DFT results

[HISS] rhombohedral In1 Ru1 Zr6 [R-3], neutral interstitial In, 32-atom host supercell: electronic density of states near the Fermi level (within about 0.4 eV) = 0.689 states/eV per atom
[PBEsol] cubic C1 In2 O1 Y6 [Fm-3m], S-on-O substitution, 1 of 4 replaced: electronic density of states near the Fermi level (within about 0.4 eV) = 0.401 states/eV per atom